cubic RuTe2 (external pressure of 2 GPa) was studied in PBEsol (remark: doubtful: the gap is so narrow that the bands may be crossed or inverted), where its calculated direct gap Eg,dir equals 0.367 eV. Within PBEsol, Al1 B2 In1 P4 [Pmm2] (external pressure of 2.5 GPa) (remark: without LO-TO splitting) is found to have a maximum zone-center phonon frequency (no LO-TO splitting) of 665 cm^-1. Ca1 N1 Nb1 O2 [P4mm] was studied in PBEsol, where its ε(0) equals 23. Within r²SCAN, Hg1 S1 Se4 Zn4 [R3m] (-1% (10-10) biaxial strain) is found to have an average volume per atom of 23 A^3/atom. Within r2SCAN+D3(BJ)-ATM, Hf3S3Se2Te [P3m1] (+1.5% biaxial strain in the (0001) plane) is found to have a strain energy of 4.968 meV atom⁻¹ and an average in-plane stress (σxx + σyy)/2 (tensile > 0) of 2.077 GPa. CuPt-ordered Ga2AsSb [R3m] was studied in PBEsol (remark: without LO-TO splitting), where its maximum zone-center phonon frequency (no LO-TO splitting) equals 249 cm^-1. Within PBEsol, Ca1 F6 He2 Sn1 [Fm-3m] is found to have an ε(0) of 5. Y6In2GaP3 [C2/m] (+1% biaxial strain in the (010) plane, other dimensions held) was studied in PBEsol, where its mean density of states in a window of roughly ±0.4 eV centred on EF equals 0.504 states/eV per atom, its strain energy equals 2.394 meV atom⁻¹ and its average in-plane stress (σxx + σyy)/2 (tensile > 0) equals 1.480 GPa. Ca1 Cu1 La1 [Cmcm] was studied in SevenNet-l3i5 (machine-learned potential) (remark: without LO-TO splitting), where its maximum zone-center phonon frequency (no LO-TO splitting) equals 155 cm^-1. Within HSE06, In1 Ir2 Ti1 [I4/mmm] (at the lattice parameters of HfIr2In) is found to have a calculated band-gap energy of 0.0 eV. Within HSE06, ordered GaP0.8As0.2 [I-4] is found to have a calculated direct gap Eg,dir of 2.513 eV. Measurements on GaP0.8As0.2 (alloy, F-43m) find a smallest direct gap of 2.44 eV (polycrystal, 1e+17 carriers per cm³, 300 K, electroreflectance). Within BEEF-vdW, Ge2 V1 [I4/mmm] is found to have a mean density of states in a window of roughly ±0.2 eV centred on EF of 0.459 states/eV per atom and a Fermi velocity averaged over the Fermi surface of 4.604 10⁵ m/s. Co4 Cu1 Y5 [P4/mmm] was studied in r²SCAN, where its wavenumber of the lowest-lying optical phonon at the Brillouin zone centre (negative if imaginary) equals 47.93 cm^-1. Within HISS, bcc SF6 is found to have a calculated band-gap energy of 10.8 eV. Ag2CdGeTe4 [I-42m] was studied in PET-OMAD-S+D3(BJ) (machine-learned potential), where its wavenumber of the lowest-lying optical phonon at the Brillouin zone centre (negative if imaginary) equals 29.13 cm^-1. Within PET-OMAD-S (machine-learned potential), Ag2 Cu1 Te4 V1 [P-42m] is found to have an average volume per atom of 29 A^3/atom. Within BEEF-vdW, Na1 Sc1 Te2 [P6_3/mmc] is found to have an average volume per atom of 30 A^3/atom. Within r²SCAN, As1 Ca2 Rh3 [R-3m] (+0.5% (0001) biaxial strain) is found to have a mean density of states in a window of roughly ±0.2 eV centred on EF of 0.488 states/eV per atom, a strain energy of 0.612 meV atom⁻¹ and an average in-plane stress (σxx + σyy)/2 (tensile > 0) of 1.064 GPa. Within LDA, Al2 Co2 Ti1 [I4/mmm] is found to have a mean density of states in a window of roughly ±0.4 eV centred on EF of 1.051 states/eV per atom, a spin polarisation in the vicinity of the Fermi level of -31.11 % and a highest spin moment of any atom of 1.242 μ_B. Within r²SCAN, C2 N1 Zr6 [P-31m] is found to have a ΔHf of -0.9 eV per atom. Within PBEsol, Mo1 Sc2 Si5 [I4mm] is found to have a mean density of states in a window of roughly ±0.2 eV centred on EF of 0.526 states/eV per atom. BaZnGe3 [I4mm] was studied in PBEsol, where its mean density of states in a window of roughly ±0.2 eV centred on EF equals 0.302 states/eV per atom, its direction-averaged ωp equals 5.999 eV, its ħω_p,ab equals 7.172 eV, its direction-averaged ρλ equals 14.34 10⁻¹⁶ Ω m² and its ρ0λ within the basal plane equals 10.32 10⁻¹⁶ Ω m². Within PET-OMat-S (machine-learned potential), Au1 In1 Ni1 Pd1 [Pmmm] is found to have a G_VRH of 49.91 GPa, a VRH Young's modulus of 133.7 GPa, a νH of 0.340, a longitudinal sound speed in the polycrystalline material of 4.081 km/s, a polycrystalline shear wave velocity of 2.010 km/s and a Debye temperature derived from elastic moduli of 266.5 K. Within HSE06, Mg2 Pd3 Sb1 [P-3m1] (-1.2% (0001) biaxial strain) is found to have an average volume per atom of 16 A^3/atom.